r2SCAN+rVV10 run on ArW2Te4 in P-3m1 finished: formation energy = -0.1 eV per atom
DFT-PBE run on Nd2Rh3Ge5 in Ibam, orthorhombic finished: formation energy = -0.8 eV per atom
DFT-r2SCAN run on KBrO3 in R3m finished: formation energy = -0.7 eV per atom [measured: formation enthalpy -360.2 kJ/mol (298 K)]
DFT-r2SCAN run on Lu3CuZn2In3H in P-6, no spin finished: formation energy = -0.5 eV per atom
DFT-PBEsol run on LaNbO4 in I41/a finished: formation energy = -3.2 eV per atom
DFT-r2SCAN run on Zr2PtCu in Fm-3m, cubic finished: formation energy = -0.6 eV per atom
DFT-PBEsol run on Sm3Hg5 in Cmcm finished: formation energy = -0.6 eV per atom
PBE+U run on Ba2CoSi2O7 in C2/c finished: formation energy = -3.0 eV per atom
r2SCAN+rVV10 run on Ag2CuSbS3 in Cc, monoclinic finished: formation energy = -0.2 eV per atom
r2SCAN+D4 run on C4H8N2S2 in C2/c finished: formation energy = 0.0 eV per atom
r2SCAN+rVV10 run on RbBeP in P63/mmc, hexagonal finished: formation energy = -0.5 eV per atom
DFT-PBE run on K2Be3SiAs4 in C222, orthorhombic finished: formation energy = -0.3 eV per atom
DFT-r2SCAN run on Na3Fe5O8 in P-4, tetragonal finished: formation energy = -1.6 eV per atom
r2SCAN+U run on beta-FeSO4 finished: formation energy = -1.6 eV per atom [measured: FeSO4 (phase not stated): formation enthalpy -928 kJ/mol (298 K)]
DFT-r2SCAN run on Al2SnAs2Te in R3m, no spin finished: formation energy = -0.4 eV per atom
r2SCAN+D4 run on HfNbI6 in P-62m finished: formation energy = -0.8 eV per atom
r2SCAN+rVV10 run on KBaSb in Pnma, orthorhombic finished: formation energy = -1.0 eV per atom
DFT-PBE run on Ca5Pd2N6 in I4/mmm finished: formation energy = -0.5 eV per atom
DFT-HSE06 run on NiAs-type MnO in P63/mmc finished: formation energy = -1.8 eV per atom [measured: MnO (manganosite, Fm-3m): formation enthalpy -92 kcal/mol (298 K)]
DFT-r2SCAN run on BaTlPb2 in P4/mmm finished: formation energy = -0.4 eV per atom
DFT-r2SCAN run on CuNiO2 in P21/m, monoclinic finished: formation energy = -0.9 eV per atom
r2SCAN+rVV10 run on TlVS3 in P63mc, hexagonal finished: formation energy = -0.7 eV per atom
r2SCAN+rVV10 run on Cs3BAs2 in C2/c, monoclinic finished: formation energy = -0.6 eV per atom
r2SCAN+rVV10 run on α-HgCrO4 finished: formation energy = -1.4 eV per atom
DFT-r2SCAN run on MnCrF4 in C2/m finished: formation energy = -2.8 eV per atom
DFT-r2SCAN run on LiCo2CrS4 in R-3m, rhombohedral finished: formation energy = -0.9 eV per atom
DFT-r2SCAN run on K2Zn2Te3 in Amm2 finished: formation energy = -0.8 eV per atom
DFT-r2SCAN run on Be3BN3 in R3c finished: formation energy = -1.1 eV per atom
DFT-r2SCAN run on WCo2Pd2 in C2/m finished: formation energy = 0.1 eV per atom
r2SCAN+rVV10 run on PdPtS2 in Pmmm, orthorhombic finished: formation energy = -0.5 eV per atom
DFT-r2SCAN run on MgFe2O4 in R3m finished: formation energy = -2.0 eV per atom [measured: MgFe2O4 (Fd-3m): formation enthalpy -349.9 kcal/mol, or -2.168 eV/atom (298 K)]
DFT-r2SCAN run on Ba2SrNb2O8 in P21/c finished: formation energy = -3.1 eV per atom